At the PBE+D3(BJ) level, CaH2O2 (space group P-3m1) shows a lowest optical phonon at the zone centre (negative if imaginary) of 249.8 cm⁻¹, a mean electronic relative permittivity of 2.734 and a long-wavelength refractive index (mean over directions) of 1.653. Experimentally, it has a refractive index of 1.574 (at 589 nm).

According to PBE+D3(BJ), ordered ZrSe1.5Te0.5 (space group Cm) (+1% biaxial strain parallel to (100)) has a density of states within about 0.2 eV of the Fermi level of 0.125 states/eV per atom, an energy relative to the unstrained cell of 1.554 meV/atom and a mean in-plane stress, positive in tension of 1.030 GPa.